Simulation summary

formula & system & theory & ionization potential [eV] \\
\hline
M'-type yttrium tantalate & (010) face, thickness t = 5.5 Å & GGA-PBE & 7.6 \\
zirconium silicate & (110) slab, t ≈ 9 Å, outermost O atoms replaced with S & r2SCAN meta-GGA & 6.7 \\